Computed values

We ran r2SCAN on a titanium substitutional on iron in magnesium ferrite (#10) (1 in 8) and found that its cell spin magnetic moment is 4 μ_B and its maximum local spin moment is 3.747 μ_B.
When C substituting for N (site 1 of 4) in GaAl6N7 (Imm2) (7.14% C) is calculated with WC, the cell spin magnetic moment is 0.999 μ_B and the maximum local spin moment is 0.564 μ_B.
When a niobium substitutional on bismuth in bismuth orthosilicate (#220) (1 in 8) is calculated with r2SCAN, the cell spin magnetic moment is 2 μ_B.
When a tantalum substitutional on zirconium in a sheet of ZrTiI4 (1 in 6) is calculated with HISS, the cell spin magnetic moment is 1 μ_B and the maximum local spin moment is 1.462 μ_B.
We ran optPBE-vdW on a lead substitutional on sodium in double perovskite NaMgLaWO6 (#12) (1 in 4) (remark: doubtful: the moment doesn't fit the electron count, so bands are partly filled on this k-mesh) and found that its cell spin magnetic moment is 0.782 μ_B and its maximum local spin moment is 0.210 μ_B.
We ran PBEsol on the neutral manganese self-interstitial in manganese antimonate (#162) (27-atom cell) and found that its cell spin magnetic moment is 20 μ_B and its maximum local spin moment is 4.125 μ_B.
When a neutral Br vacancy (4-fold site) in Rb2NaScBr6 (I4/m) (30-atom cell) is calculated with r²SCAN+rVV10, the cell spin magnetic moment is 1 μ_B and the maximum local spin moment is 0.478 μ_B.
When a phosphorus substitutional on bismuth in rhombohedral bismuth ferrite (1 in 8) is calculated with PBEsol+U, the cell spin magnetic moment is 0.000 μ_B and the maximum local spin moment is 4.190 μ_B.
When neutral copper at an interstitial site in AsNbO4 (#2) (36-atom cell) is calculated with r²SCAN+D3(BJ) (remark: doubtful), the cell spin magnetic moment is 1 μ_B.
We ran PBEsol on a platinum substitutional on copper in 2H-copper aluminum oxide (#194) (1 in 8) (remark: doubtful) and found that its cell spin magnetic moment is 0.250 μ_B and its maximum local spin moment is 0.064 μ_B.
We ran PBEsol+D3(BJ) on Cd substituting for Li in LiBa2CuP2 (P-6m2) (1 in 4) (remark: doubtful) and found that its cell spin magnetic moment is 0.000 μ_B and its maximum local spin moment is 0.000 μ_B.
We ran r2SCAN on a neutral Mg vacancy (site 1 of 3) in MgZnO2 (Cm) (36-atom cell) and found that its cell spin magnetic moment is 2 μ_B and its maximum local spin moment is 0.308 μ_B.
We ran PBEsol on an iron substitutional on manganese in FrRbMnF5 (#47) (1 in 4) and found that its cell spin magnetic moment is 1 μ_B and its maximum local spin moment is 3.967 μ_B.
We ran PBEsol on a zinc substitutional on copper in Cs4Cu2SbBi (#38) (25% Zn) (remark: doubtful: the moment doesn't fit the electron count, so bands are partly filled on this k-mesh) and found that its cell spin magnetic moment is 0.853 μ_B and its maximum local spin moment is 0.071 μ_B.
We ran PBEsol+SOC on a zinc substitutional on molybdenum in molybdenum trioxide-II (25% Zn) and found that its cell spin magnetic moment is 3.999 μ_B, its maximum local spin moment is 1.342 μ_B and its largest orbital moment magnitude on any atom is 0.011 μ_B.
When a chlorine substitutional on oxygen in GaPOS3 (#1) (25% Cl) is calculated with r2SCAN, the cell spin magnetic moment is 1 μ_B and the maximum local spin moment is 0.253 μ_B.
When a neutral gallium monovacancy (site 3 of 6) in Ga6AlN7 (#8) (28-atom cell) is calculated with v2-sregTM, the cell spin magnetic moment is 2.976 μ_B and the maximum local spin moment is 0.471 μ_B.
We ran r2SCAN on a neutral manganese monovacancy in H2MnSeO5 (#15) (36-atom cell) (remark: not the ground state) and found that its cell spin magnetic moment is 13 μ_B and its maximum local spin moment is 4.291 μ_B.
We ran PBEsol on an antimony substitutional on sulfur (next to 1 Hf and 2 Zr) in HfZr3S4Se4 (#143) (1 in 12) (remark: doubtful: the moment doesn't fit the electron count, so bands are partly filled on this k-mesh) and found that its cell spin magnetic moment is 0.516 μ_B and its maximum local spin moment is 0.184 μ_B.
When a bromine substitutional on sulfur (next to 2 Cd and 2 Zn) in Mg2CdZn3S6 (#8) (1 in 12) is calculated with LDA (remark: doubtful: the moment doesn't fit the electron count, so bands are partly filled on this k-mesh), the cell spin magnetic moment is 0.524 μ_B and the maximum local spin moment is 0.043 μ_B.
When a chromium substitutional on vanadium (next to 3 S and 3 Se) in V2Pt2S3Se5 (#1) (1 in 4) is calculated with BEEF-vdW, the cell spin magnetic moment is 4.999 μ_B and the maximum local spin moment is 2.769 μ_B.
When a neutral As-on-Al antisite (site 4 of 5) in In2Al5As4Sb3 (Cm) (42-atom cell) is calculated with rMS-RPBEl, the cell spin magnetic moment is 0.001 μ_B and the maximum local spin moment is 0.000 μ_B.
When a gallium substitutional on germanium in ZnCr2GeO6 (#146) (1 in 4) is calculated with PBEsol, the cell spin magnetic moment is 23 μ_B and the maximum local spin moment is 2.477 μ_B.
When Fe substituting for Se (site 2 of 2) in gamma-GaSe (R3m) (1 in 14) is calculated with r²SCAN+rVV10, the cell spin magnetic moment is 2 μ_B and the maximum local spin moment is 2.658 μ_B.